Simulation summary

According to an optimally tuned hybrid (PBE-based, with a spin-orbit correction), ZnWO4 (space group P2/c) has a calculated E$_{g}$^dir − E$_{g}$ (optimally tuned hybrid) of 0.03 eV. At the DFT-r2SCAN level, MnTiSi (space group No. 189) shows a shear elastic modulus of 89 GPa and an E-modulus of 215 GPa. At the the study of adsorption in HSE06+D4 (starting from r²SCAN's structures) level, the (001) surface plane of HfSr$_{2}$O$_{4}$ (space group No. 61) shows an energy of adsorption of fluorine from D4-corrected HSE06 of 0.65 eV. At the DFT-r2SCAN level, V$_{26}$Th (space group No. 229) (remark: the magnetic order is undecided) shows a largest local moment of 0.99 μB, a spontaneous magnetization of 0.00 T, an absolute value of the spin polarization at E$_{F}$ of 0.00 % and a lowest energy among non-FM spin configurations, referenced to FM of -11 meV per magnetic atom. According to r²SCAN+D4, lutetium sesquitelluride (Lu$_{2}$Te$_{3}$) (space group No. 70) has a bulk elastic modulus of 38 GPa. According to DFT-r2SCAN, AlZn$_{2}$Ti (space group No. 123) has a calculated electronic band gap of 0.00 eV. According to DFT-r2SCAN, Ba3PtZrSe3S3 (space group Cc) has an average volume per atom of 28.4 A^3/atom. According to r²SCAN+rVV10, the (011) surface of BaLaBiBeS5 (space group P212121) has an IP of 4.74 eV. At the DFT-r2SCAN level, Pt$_{2}$NiSi$_{3}$ (space group No. 62) shows a ΔE$_{f}$ of -0.61 eV/atom. According to r²SCAN, over all directions, Cu$_{2}$LuDyO$_{4}$ (space group No. 164) has a CBM effective mass of 0.73 m₀. According to DFT-r2SCAN, Fe$_{16}$Rb$_{4}$GeTe$_{19}$ (space group No. 5) has a shear elastic modulus of 10 GPa and an E-modulus of 25 GPa. According to the study of adsorption in the RPA (on RPBE's orbitals and structures), the (100) surface plane of Al$_{2}$TaTi (space group No. 123) (sites: 2) has a RPA site-preference energy of CO (top minus best other site) of 0.15 eV.